| formula | symmetry | method | result |
|---|---|---|---|
| Zr6CoGe2 | P-62m | r²SCAN | average QTAIM atomic volume of Zr 17.3 Å3; average QTAIM atomic volume of Co 21.4 Å3; average QTAIM atomic volume of Ge 25.4 Å3 |
| Fr1 O6 Te2 | R3̄m | r²SCAN | electron effective mass m* 0.26 m_0 |
| In2 O5 P1 | P1̄ | r²SCAN | effective mass of electrons at an angle of 11° to the crystallographic b axis 0.36 m_0; me* at 13° from a 0.71 m_0; electron effective mass along a direction 17° from the reciprocal axis c* 3.6 m_0 |
| Cd1 I6 Mn2 | C2/m | r2SCAN+U+rVV10 shifted to the HSE06 gap | n∞ 2.07; clamped-ion dielectric permittivity ε(∞) 4.30; real part of the complex refractive index at 589 nm 2.17; double refraction at long wavelengths 0.045; birefringence (λ = 589 nm) 0.060; Abbe's number 15 |